Calculated properties

With r2SCAN+rVV10, we obtain for Y-doped wurtzite AlN with Y on 25% of cation sites (stress-free, one quasi-random Al36Y12N48 cell) an effective coordination number around Al of 3.9, an average bond length lav of Al of 1.914 Å, an effective coordination number around Y of 4.1, an average bond length lav of Y of 2.224 Å, an effective coordination number around N of 3.5 and an average bond length lav of N of 1.943 Å.